Computed values

| Crystal | Space group | Case | Method | Result |
|---|---|---|---|---|
| MnLi2SiTe4 | I-42m | on the lattice of MgLi2SiTe4 | PBEsol | net magnetic moment μ 0.6 μ_B/atom |
| PdO2F | C222_1 | - | PET-OMAD-S (machine-learned potential) | atomic volume 11 Å³ per atom |
| Mg7ZnO8 | R-3m | - | mBJ | harmonic average of the effective mass of holes over crystal directions 1.960 m_e |
| NbMoRuCo | F-43m | -2.4% uniaxial strain along [111] | SevenNet-0 (machine-learned potential) | strain energy Es 4.439 meV per atom; uniaxial stress (+ tensile, − compressive) -4.084 GPa |